Calculated properties

According to r2SCAN+rVV10, HfI4 adsorbed on a full inhibitor layer of butylphosphonic acid (bound by BuPO3H2 → PC4H10O3* + ½ H2; 5.7 per nm²) on Ru (0001), bare (surface cell area 1.57 nm²) (remark: the reference layer relaxed to a lower form) has a shortest iodine–hydrogen distance, from the molecule to an inhibitor of 3.27 angstrom, an elevation of the precursor's Hf above the highest non-hydrogen atom of the undisturbed layer of 2.7 angstrom and a Bader charge of the adsorbate of -0.08 e.